Simulation summary

Calculations on a substrate-free Hf0.5Zr0.5O2 film 5 cation layers thick, cut parallel to the (101) plane of the non-polar Pbcn crystal (bare slab with cations ordered in alternating Hf and Zr planes, Miller indices for a 4.9 × 5.7 × 5.2 Å cell) with PBEsol on r²SCAN+rVV10 geometries (remark: not checked against measurements; it may have no barrier to the lower form; only metastable) yield a surface energy γ (mean of both faces) of 1.5 J/m², a ΔE vs. bulk monoclinic (P21/c) of 932.8 meV per cation and an absolute difference in E_vac between the top and bottom surfaces of 0.34 eV. Calculations on a freestanding polar orthorhombic (Pmn2_1) HfO2 (100) slab with 8 cation layers (Miller indices referred to a 3.4 × 5.1 × 3.8 Å cell, clean surface) with PBEsol on r²SCAN+rVV10 geometries (remark: not checked against measurements) yield a surface energy γ (mean of both faces) of 1.8 J/m², a ΔE vs. bulk monoclinic (P21/c) of 671.4 meV per cation, a relative energy of the parent bulk polymorph, referenced to bulk monoclinic P21/c of 115.1 meV per cation and an absolute difference in E_vac between the top and bottom surfaces of 0.01 eV. Calculations on a free-standing (110) film of 8 cation layers cut from polar orthorhombic (Pca21) ZrO2 (polar axis c, with 1 H2O taken up on each face per 37 Å² cell) with r²SCAN on r²SCAN+rVV10 geometries (remark: the same calculation in r2SCAN+rVV10 missed its lab check) yield a surface energy γ (mean of both faces, relative to the crystal and free H2O at 0 K) of 0.8 J/m² and an adsorption energy per H2O relative to the bare film (negative if favorable) of -2.084 eV. With PBEsol in Quantum ESPRESSO on r²SCAN+rVV10 geometries, we obtain for brookite TiO2(010) (Pbca, free-standing slab, 4 cation layers) (Miller indices referred to a 9.2 × 5.4 × 5.1 Å cell, clean surface) (remark: not checked against measurements) a surface energy γ (mean of both faces) of 1.0 J/m².